Calculated properties

compound & space group & system & method & result \\
\hline
1H-CaAlSi & P-6m2 & (11-20) surface, 6.3 Å film & GGA-PBEsol & electron work function 4.1 eV \\
W₂MoSi₆ & #21 & neutral vacancy on the Mo sublattice, 36-atom supercell, referenced to the pure elements & GGA-PBE & formation energy 2.6 eV \\
Ga4As3N & P-43m & Se substituting for As, 1 in 12 & PET-MAD-S 1.6 (machine-learned potential) & substitution energy -0.5 eV \\
CoFe & Cmmm & (100) surface, 6.9 Å film & GGA-PBEsol & net spin moment 2.3 μB/atom \\
NiZnSe₂ & #166 & substitutional Ga impurity at the Zn site, -1.6% equibiaxial strain in (0001) ∥ cubic {111}, replacing 1 in every 7 & DFT-LDA & density of states within about 0.4 eV of the Fermi energy 0.592 states/eV per atom \\
ZrSn₃Se₈ & #164 & 2D sheet, 2L & r2SCAN+D3(BJ) & ⟨dNN⟩ 2.698 Å; vertical distance between the top and bottom atoms 9.401 Å; mean interlayer spacing ⟨d⟩ 6.232 Å \\
GeSiO₄ & #65 & neutral vacancy on the O sublattice (next to 2 Ge and 1 Si), supercell size: 48 atoms & GGA-PBE & average displacement of first-nearest-neighbor atoms away from the defect site -0.006 Å; largest atomic shift in the host crystal 0.236 Å \\
Co₂SiO₄ & #141 & substitutional Al impurity at the Si site, 1/4 substitution & GGA-PBE & density of states within about 0.4 eV of the Fermi energy 0.626 states/eV per atom; spin polarization near the Fermi level -94.24 %; net μ_spin per cell 25 μB; highest spin magnetic moment among all atomic sites 2.569 μB \\
Hf2CN & P4/mmm & (110) surface, 6.8 Å film & rev-vdW-DF2 & calculated energy gap 0.0 eV \\
cristobalite-type BAsO₄ (100) surface & - & d_slab = 4.5 Å & PBE+D3 & γ_surf 1.3 J m⁻² \\
Hf₄ZrN₅ & #12 & neutral H in an interstitial position, supercell size: 30 atoms & LAK & density of states within about 0.4 eV of the Fermi energy 0.273 states/eV per atom \\
ZnGa₂S₄ (101) surface & #121 & d_slab = 13.9 Å & r²SCAN & calculated energy gap 2.4 eV \\